orthorhombic C10H8CdN6S2 [No. 64] by r²SCAN+rVV10 => mean on site force constant (Cd) 123 N/m, mean on site force constant (C) 811 N/m, mean on site force constant (N) 607 N/m, mean on site force constant (H) 231 N/m, mean on site force constant (S) 232 N/m
Ag3(AsF6)F6 [P-1] by r2SCAN => mean on site force constant (Ag) 283 N/m, mean on site force constant (As) 789 N/m, mean on site force constant (F) 143 N/m
tetragonal AgAlSiTe4 [No. 82] by r²SCAN+rVV10 => mean on site force constant (Ag) 52 N/m, mean on site force constant (Al) 130 N/m, mean on site force constant (Si) 182 N/m, mean on site force constant (Te) 115 N/m
orthorhombic BaZnOSe [No. 63] by r2SCAN => mean on site force constant (Ba) 76 N/m, mean on site force constant (Zn) 138 N/m, mean on site force constant (O) 116 N/m, mean on site force constant (Se) 106 N/m
trigonal indium tellurate (In2TeO6) [No. 150] by r2SCAN => mean on site force constant (In) 253 N/m, mean on site force constant (Te) 745 N/m, mean on site force constant (O) 237 N/m
orthorhombic La2OSe2 [No. 62] by r²SCAN+rVV10 => mean on site force constant (La) 140 N/m, mean on site force constant (O) 113 N/m, mean on site force constant (Se) 87 N/m
tetragonal Ba2HfTe2S2 [No. 139] by r²SCAN+rVV10 => mean on site force constant (Ba) 55 N/m, mean on site force constant (Hf) 159 N/m, mean on site force constant (Te) 71 N/m, mean on site force constant (S) 113 N/m
tetragonal MgHgCd2Se4 [No. 121] by r²SCAN+rVV10 => mean on site force constant (Mg) 97 N/m, mean on site force constant (Hg) 68 N/m, mean on site force constant (Cd) 90 N/m, mean on site force constant (Se) 115 N/m
monoclinic HgPdP2O7 [No. 15] by r2SCAN => mean on site force constant (Hg) 187 N/m, mean on site force constant (Pd) 341 N/m, mean on site force constant (P) 965 N/m, mean on site force constant (O) 361 N/m
trigonal Sr2CdZnO2S2 [No. 156] by r2SCAN => mean on site force constant (Sr) 114 N/m, mean on site force constant (Cd) 121 N/m, mean on site force constant (Zn) 123 N/m, mean on site force constant (O) 146 N/m, mean on site force constant (S) 103 N/m
monoclinic BaAl2SnS6 [No. 15] by r²SCAN+rVV10 => mean on site force constant (Ba) 92 N/m, mean on site force constant (Al) 203 N/m, mean on site force constant (Sn) 143 N/m, mean on site force constant (S) 133 N/m
orthorhombic lithium orthoplumbate (Li4PbO4) [No. 63] by r2SCAN => mean on site force constant (Li) 86 N/m, mean on site force constant (Pb) 363 N/m, mean on site force constant (O) 165 N/m
orthorhombic Pb6MoO6(BO3)2 [No. 63] by r²SCAN+rVV10 => mean on site force constant (Pb) 132 N/m, mean on site force constant (Mo) 919 N/m, mean on site force constant (B) 585 N/m, mean on site force constant (O) 237 N/m
orthorhombic ferrous disulfide by r2SCAN => mean on site force constant (Fe) 296 N/m, mean on site force constant (S) 232 N/m
M-yttrium orthotantalate by r2SCAN => mean on site force constant (Y) 217 N/m, mean on site force constant (Ta) 621 N/m, mean on site force constant (O) 234 N/m
orthorhombic BiCuZrS4 [No. 74] by r2SCAN => mean on site force constant (Bi) 116 N/m, mean on site force constant (Cu) 42 N/m, mean on site force constant (Zr) 143 N/m, mean on site force constant (S) 110 N/m